crystal & space group & measured & functional & result \\
\hline
B20 rhodium monogermanide & No. 198 & RhGe (Pnma): density = 9.7 g/cm³ (calculated from X-ray cell) & DFT (r2SCAN) & density 9.87 g/cc; decomposition energy (negative if stable) 66 meV per atom; E_coh per atom 5.15 eV per atom; electronic DOS g(EF) 0.15 per eV per atom \\
monoclinic SnCs2Se3 & No. 12 & - & r²SCAN+rVV10 & density 4.38 g/cc; decomposition energy (negative if stable) -29 meV per atom; E_coh per atom 3.30 eV per atom \\
trigonal calcium metatantalate & No. 162 & - & r²SCAN+rVV10 & density 7.01 g/cc; decomposition energy (negative if stable) 56 meV per atom; E_coh per atom 7.28 eV per atom \\
hexagonal Fe6HfGe6 & No. 191 & - & DFT (r2SCAN) & density 8.78 g/cc; decomposition energy (negative if stable) -7 meV per atom; E_coh per atom 4.61 eV per atom; electronic DOS g(EF) 0.22 per eV per atom \\
tetragonal Sn2CuCoHf2 & No. 122 & - & DFT (r2SCAN) & density 10.44 g/cc; decomposition energy (negative if stable) -70 meV per atom; E_coh per atom 5.09 eV per atom \\
scheelite lutetium vanadate & - & LuVO4 (zircon type, I41/amd): density = 6.23 g/cm³ & DFT (r2SCAN) & density 7.09 g/cc; decomposition energy (negative if stable) 21 meV per atom; E_coh per atom 6.62 eV per atom \\
cubic CGGG & No. 230 & - & DFT (r2SCAN) & density 4.83 g/cc; decomposition energy (negative if stable) -47 meV per atom; E_coh per atom 5.35 eV per atom \\
monoclinic CdCu2GeSe2S2 & No. 5 & - & DFT (r2SCAN) & density 5.19 g/cc; decomposition energy (negative if stable) 12 meV per atom; E_coh per atom 3.43 eV per atom \\